Simulation summary

Task: estimate the r2SCAN+rVV10 result for CuMgCdInSe4 (#7).
Answer: calculated density 5.10 g/cm³, ΔE vs. competing phases 21 meV per atom and E_coh 3.39 eV/atom

Q: What does G0W0 with spin-orbit coupling give for bismuth selenide (#167)?
A: The calculated band gap is 0.7 eV.
As measured, Bi2Se3 (tetradymite, R-3m) has a band gap of 0.27 eV (298 K).

Q: What does PBEsol+DMFT at 600 K with a fixed double counting, paramagnetic give for Nb2Si (#140)?
A: The gap in the paramagnetic DMFT spectral function is 0.0 eV, the ratio of the DMFT effective mass to the band mass is 1.09, the Sommerfeld parameter γ per f.u. in dynamical mean-field theory (DMFT) is 4.8 mJ/(mol K²), the largest single-axis instantaneous local moment from dynamical mean-field theory is 1.73 Bohr magnetons and the largest dynamically screened local magnetic moment along a single axis in the paramagnetic phase (DMFT) is 0.09 Bohr magnetons.

Q: What does PBEsol+DMFT at 600 K give for LaCoN (#131) (double counting: following, bands: pbesol, kelvin: 600)?
A: The relative DMFT spectral weight of the magnetic ions at the poorer gap edge (taken as 0 for no gap or a gap set by a wide band) is 0.00 %.

Q: What does r2SCAN+U give for Al2WO6 (Pbcn)?
A: The average volume per atom is 10 Å^3/atom.

Q: What does the learned potential PET-MAD, at its own relaxed structure and not DFT's give for TlTaO3 (#99)?
A: The MLIP-relaxed volume is 13.52 Å^3/atom, the formation energy ΔEf with structures relaxed and evaluated by a machine-learned interatomic potential is -2.412 eV/atom and the MLIP energy above competing phases (MLIP-relaxed structures) is 75 meV per atom.

Task: estimate the r2SCAN+rVV10 result for RuAu3P3 (#2).
Answer: calculated density 11.43 g/cm³, ΔE vs. competing phases 118 meV per atom, E_coh 4.34 eV/atom and DOS at the Fermi level 0.21 per eV per atom

Task: estimate the r2SCAN+rVV10 result for LaBiSbO6 (#13).
Answer: average volume per atom 15 Å^3/atom